Simulation summary

## barium copper arsenide BaCu2As4 in I4/mmm, #139
r²SCAN+rVV10 results
B0: 70 GPa